Simulation summary

the reaction cyclo[C(C(CH2)(CH3))CHCHC(CH3)CHCH]* + O* → cyclo[C(C(CH2)2)CHCHC(CH3)CHCH]* + OH* on Ru(10-15) was studied in harmonic transition-state theory on r2SCAN+rVV10//rev-vdW-DF2 (remark: the same calculation in rev-vdW-DF2 missed its lab check on barriers), where its log10 of the forward rate constant in site⁻¹ s⁻¹ at 200 °C and unit coverages equals -2.4, its log10 of the forward rate constant in site⁻¹ s⁻¹ at 300 °C and unit coverages equals 0.3, its log10 of the forward rate constant in site⁻¹ s⁻¹ at 400 °C and unit coverages equals 2.1 and its log10 k_b (s⁻¹ per site, unit coverages) at 300 °C equals -1.0. the surface reaction CH₃N(CH)CH₂_ads → CH₃N(CH)CH_ads + H_ads on single-crystal Mo(110) was studied in harmonic transition-state theory on rev-vdW-DF2 (remark: this method missed its lab check on barriers), where its log10 k_fwd (s⁻¹) at 200 °C equals 9.0, its log10 k_fwd (s⁻¹) at 300 °C equals 9.7, its log10 k_fwd (s⁻¹) at 400 °C equals 10.3 and its log10 k_b (s⁻¹ per site, unit coverages) at 300 °C equals 5.7. Within harmonic transition-state theory on optB88-vdW//rev-vdW-DF2, O–Si bond cleavage in adsorbed SiO, leaving O* and Si*, on tetragonal MoSi₂(112) with Si termination (remark: the same calculation in rev-vdW-DF2 missed its lab check on barriers; the surface itself rearranges) is found to have a log10 k_fwd (s⁻¹) at 200 °C of 4.5, a log10 k_fwd (s⁻¹) at 300 °C of 6.0 and a log10 k_fwd (s⁻¹) at 400 °C of 7.0. cyclo[C(CH₂CH₃)(O)CHCHCHCH](ads) → CH₃CH₂C(O)CHCHCHCH(ads) on Ir(111) was studied in harmonic transition-state theory on r2SCAN+rVV10//rev-vdW-DF2 (remark: the same calculation in rev-vdW-DF2 missed its lab check on barriers), where its log10 k_fwd (s⁻¹) at 200 °C equals 6.1, its log10 k_fwd (s⁻¹) at 300 °C equals 7.4, its log10 k_fwd (s⁻¹) at 400 °C equals 8.4 and its 300 °C reverse rate constant, log10(k/s⁻¹) equals 3.6. Within harmonic transition-state theory on RPBE//rev-vdW-DF2, the surface reaction COH_ads → CO_ads + H_ads on single-crystal Rh(211) is found to have a log10 k_fwd (s⁻¹) at 200 °C of 9.3, a log10 k_fwd (s⁻¹) at 300 °C of 9.8, a log10 k_fwd (s⁻¹) at 400 °C of 10.2 and a log10 k_b (s⁻¹ per site, unit coverages) at 300 °C of 0.2.